Calculated properties

When Sn replacing Si at the (113) twin boundary in C54-phase TiSi₂ (substituting for Si 1.6 Å from the boundary plane, one solute atom per 0.72 nm², with a the shortest axis and c the longest) is calculated with r2SCAN (remark: not checked against measurements), the solute segregation energy, referenced to a substitutional site in bulk TiSi₂ (negative values favour segregation) is 0.02 eV.
We ran PBEsol with spin–orbit coupling + Landauer transport on the H-decorated Σ13(510)/[001] STGB in bcc-W (interstitial, 3.91 solute atoms per nm²) (remark: the same calculation in r2SCAN missed its lab check on pure metals' clean boundaries; may not be converged) and found that its impurity-induced excess boundary resistance (resistance × area) is -0.073 fΩ m², its specific resistance (resistance × area) is 0.870 fΩ m², its mean electron reflection probability is 41.4 % and its Landauer conductance per unit area is 0.4760 ×10¹⁵ S/m².
We ran r2SCAN on an O atom (bonded to 1 In and 2 Ga at 1.90 to 2.07 Å) in amorphous mixed oxide of indium, gallium and zinc in the atomic proportions 3:2:1 (defect-free, quenched sample 3) (remark: such values missed their lab check; a learned potential made the glass) and found that its ¹⁷O quadrupolar coupling constant C_Q is 4.15 MHz and its EFG asymmetry parameter η is 0.44.
We ran r²SCAN+rVV10 on the band of the bend of OH bonded to three La (the highest in wavenumber of 4 such; one mode per cell) at the reacting site after the step O-H* + O-HfCl3* → (O)2HfCl2* + HCl (earlier: HfCl4 binds at O-H and loses Cl as HCl) on hydroxylated (0001) surface of hexagonal La₂O₃ with 10.0 OH groups per square nanometer (1.2 nm² cell) (remark: not checked against measurements; one of several forms of this termination; the product may have lower forms) and found that its I_IR per cell (E ⊥ surface) is 0.7 km/mol.
We ran HSE06 ΔSCF on an N atom (bonded to 4 Ga at 1.94 to 1.99 Å; 3.1 Å from the defect's centre; 6.0 Å into the GaN from the interface at the N face (000-1) of GaN) at an N vacancy (charge 0; spin moment 1 μB; 6.0 Å into the GaN from the interface at the N face (000-1) of GaN) in a stack of polar-oriented GaN with Si₃N₄ overlayers (remark: atoms' shifts narrowly missed their lab check; one small model of the interface; the mean of any spin-split line) and found that its N 1s XPS peak shift towards higher binding energy from the mean peak position inside defect-free GaN is 0.00 eV.
When the reaction Ir(CH2CHCHCH2)(Cp)* → Ir(CH2CHCCH2)(Cp)* + H* on Ir(211) precovered with 1.6 (Cp) per nm² (1.82 nm² cell) is calculated with optB88-vdW//rev-vdW-DF2 (remark: the same calculation in rev-vdW-DF2 missed its lab check on clean surfaces' barriers; the clean surface was searched harder than the layer; it binds differently on the clean surface), the coverage-induced shift of the transition-state energy from its clean-surface value, both relative to the gas phase is 1.11 eV.
We ran r2SCAN on an In atom (with a share of the trapped electrons; neighbours O at 2.21, 2.22, 2.25 and 2.36 Å; nearest metal Zn at 2.72 Å; 1.84 Å from the defect) at an O vacancy with one H 3.8 Å away (charge -1; as H on metal; the missing O was bonded to 3 In and 1 Zn; the metals nearest to the vacant site are Zn at 1.8 Å, In at 1.8 Å, In at 2.2 Å, Zn at 2.9 Å and In at 3.2 Å) in indium zinc oxide (amorphous, 2 In per 1 Zn) (remark: such values missed their lab check, which had only other elements; a learned potential made the glass; it may ionize in a larger cell; metals trap two of the electrons, and in HSE06 such forms are almost never as stable as charge +1) and found that its indium-115 quadrupolar coupling C_Q is -321 MHz and its EFG asymmetry parameter η is 0.85.
When a rutile TiO₂ supercell (8 formula units) containing 1 oxygen vacancy and 2 Al substituting for Ti (lowest arrangement found, (110) film strained 50% of the way to the lattice of MoO2, space group Cm) is calculated with r²SCAN+rVV10 (remark: not checked against measurements; the film keeps a shear from its dopants' order), the in-plane film strain due to the basal lattice mismatch (positive if tensile) is 3.47 % and the in-plane strain imposed via lattice parameter c (positive = tensile) is -2.93 %.
We ran DD-PBE0 on HSE06 geometries on S on Si's site next to Te on Si's site in diamond cubic Si in Fd-3m (charge +1, spin 1/2, about Cs symmetry, nucleus: Si with 1 S at 2.29 Å and 3 Si at 2.33 to 2.36 Å, 3.97 Å from the atom with the most spin) (remark: probably depends on the cell's size; sensitive to the k-mesh; the isotropic part lacks core polarization) and found that its ²⁹Si Fermi contact term is -16.6 MHz and its ²⁹Si anisotropic hyperfine parameter b (with A∥ = a + 2b) is -7.14 MHz.
When Nᵢ diffusion in hexagonal Ti in P6₃/mmc (in the fastest direction, within the (001) plane, under 1 bar each of NH3 and H2, as if the solution stayed dilute and no compound formed) is calculated with RPBE + harmonic transition-state theory on rescaled r²SCAN geometries and vibrations (remark: the same calculation in r2SCAN missed its lab check on diffusivities; beyond the dilute limit, so only a formal value), the base-10 logarithm of the permeability in atoms per meter per second at 100 °C is 32.3, the base-10 logarithm of the permeability in atoms per meter per second at 400 °C is 28.8 and the base-10 logarithm of the permeability in atoms per meter per second at 800 °C is 27.3.
When the etch reaction PdCl2(s) + NMe3(g) → PdCl2(NMe3)(g) of solid PdCl₂ in Pnnm is calculated with RPBE//r²SCAN+rVV10 (remark: only r2SCAN+rVV10 has a lab check's verdict), the overall reaction energy, normalized per atom removed is 0.30 eV.
We ran r2SCAN on Ti-site Y in amorphous Ti₃₈B₂₅N₃₇ (mean over sites) (remark: a learned potential made the glass) and found that its QTAIM charge of Y is 1.78 e, its Bader atomic volume of Y is 12.8 Å^3, its m_Y is 0 μB and its minimum interatomic distance to Y is 2.20 angstrom.
When Mn at the Y position in bixbyite Y2O3 (charge -1, spin 5/2, on the Y site with 6 O at a mean 2.28 Å, about S6 symmetry, nucleus: O with 3 Y at 2.22 to 2.29 Å and 1 Mn at 2.30 Å, 2.3 Å from the atom with the most spin, mean of 6 alike) is calculated with DD-PBE0 on HSE06 geometries, the ¹⁷O A_iso is -5.51 MHz, the anisotropic ¹⁷O hyperfine coupling constant b (A∥ = a + 2b) is -0.85 MHz, the ¹⁷O NQCC is -1.63 MHz and the Voronoi spin population of the atom is 0.041 electrons.
We ran HSE06 on H interstitial in amorphous SnO₂ (156-atom sample no. 6) (remark: a learned potential made the glass; not checked against measurements; the RPA puts such levels lower in energy) and found that its position of the (+1/-1) defect level below the bottom of the conduction band (energetically most favourable site for each charge, hydride centres only at -1) is -1.21 eV and its (+1/-1) charge transition level below the conduction band minimum, between the most stable site of each charge state is -0.56 eV.
We ran LAK on r²SCAN geometries on an O atom (of a hydroxyl; neighbours Zn at 1.97 Å (which has 4 O), Zn at 2.07 Å (4 O), Zn at 2.08 Å (4 O); H at 0.973 Å; 0.97 Å from the defect) at interstitial H (charge +1; as a hydroxyl; nearest metals Zn at 2.5 Å, Zn at 2.5 Å, Zn at 2.5 Å, Zn at 2.8 Å and Zn at 2.8 Å) in gallium zinc oxide (amorphous, 1 Ga per 2 Zn) (remark: such values missed their lab check; a learned potential made the glass) and found that its ¹⁷O quadrupolar coupling constant C_Q is -6.00 MHz and its EFG asymmetry parameter η is 0.24.
We ran PBEsol on HSE06 geometries on the Si–Mg complex (SiZr–MgZr) in monoclinic ZrO₂ in P2₁/c (charge -1, spin 1/2, about C1 symmetry, nucleus: O with 3 Zr at 2.06 to 2.18 Å, 2.51 Å from the atom with the most spin) (remark: this charge is never the stable one) and found that its ¹⁷O A_iso is -12.4 MHz, its anisotropic ¹⁷O hyperfine coupling constant b (A∥ = a + 2b) is -20.8 MHz and its Voronoi spin population of the atom is 0.134 electrons.
When the reaction Mo(CH2CHCH2)Cp(CO)2* → Mo(cyclo[CCHCHCHCH])(CH2CHCH2)(CO)2* + H* on Mo(110) precovered with 9.1 NH per nm² (1.75 nm² cell) is calculated with rev-vdW-DF2 (remark: the layer has a lower arrangement that the search missed; the barrier may be too high, as the path starts above the reactants' lowest state; the layer rearranges into a higher form than its reference, and a lower one may exist), the d_TS(C-H), breaking bond is 1.41 angstrom, the TS imaginary mode frequency with a frozen slab (absolute value) is 893 1/cm, the q_ads(TS), net Bader charge is -2.67 e and the zero-point energy correction to the forward activation energy is -0.19 eV.
When an Al vacancy near the interface of Al2O3 on Al0.25Ga0.75N(0001) (4.1 Å into the Al0.25Ga0.75N from interface 2, the N face, (000-1), of Al0.25Ga0.75N against Al2O3, at a site bonded to 4 N) is calculated with TASK (remark: one site in one model; shallow levels aren't counted; the defect moves or rebonds away from this site), the energetically favoured charge state with E_F at the top of the Al₀.₂₅Ga₀.₇₅N valence band is 3 e and the charge state with the lowest formation energy for E_F at the CBM of Al₀.₂₅Ga₀.₇₅N is -3 e.
We ran r2SCAN on the O₂ interstitial in amorphous InGaZnO₄ with a low mass density of 4.75 g cm⁻³ (at a site beside a void where it rests at charge 0 as a triplet O2 molecule, with O bonded to Zn at 2.42 Å, and O bonded to no metal, Fermi level at the conduction band minimum, against O2 gas) (remark: a learned potential made the glass; not checked against measurements, and a related check on crystals missed; without dispersion; one site in one model; in a larger cell the conduction band may take its electrons) and found that its formation energy at charge -1 is -0.42 eV.
We ran HSE06 on Nb on C's site in C in Fd-3m (charge 0, spin 1/2, about D2d symmetry, nucleus: C with 4 C at 1.49 to 1.56 Å, 2.6 Å from the atom with the most spin, mean of 8 alike) and found that its smallest-magnitude principal value of the ¹³C hyperfine tensor is 33.7 MHz, its ¹³C hyperfine principal value A_2 (intermediate in magnitude) is 33.9 MHz, its A(¹³C) principal value (largest in magnitude) is 39.4 MHz and its core contribution to A_iso(¹³C) is -0.76 MHz.
We ran ωB97M-V/SMD//B3LYP-D4 on the aqueous cleavage of the Si-Ge bond of Si(SiH3)2(OH)-GeH3 (a cluster model of SiGe) by HF2⁻ (3 further explicit waters, etchant at 1 mol/L, associative path) (remark: this method missed its lab check; no saddle was found, so a constrained structure stands in for it) and found that its ΔE(TS2, Si–Ge cleavage) relative to separated reactants is -21.3 kJ mol⁻¹.
When a Mn dopant on a B site (MnB) in cubic BN in F4̄3m (net spin 2 μB at charge +2 and 1 μB at charge +1) is calculated with HSE06, the double donor level (2+/+) above E_v is 0.32 eV and the double donor level (2+/+) below E_c is 5.47 eV.
We ran RPBE on r²SCAN geometries on Gaᵢ diffusion in cubic RuSi in Pm3̄m (remark: not checked against measurements) and found that its ΔE (true interstitial − most stable form, on a host atom's site) is 1.26 eV.
When NH₃* + Cl* → NH₂* + HCl* on Al-terminated D0₂₃-ZrAl₃(110) is calculated with r²SCAN+rVV10//rev-vdW-DF2 (remark: not checked against measurements), the reaction energy for separately adsorbed reactants and products is 1.05 eV.